When V5Ni (Cmmm) (at 4.5 GPa) is calculated with r²SCAN, the first-shell Ni bond distance (max.) is 2.977 Å and the volume strain ε_V is -2.100 %.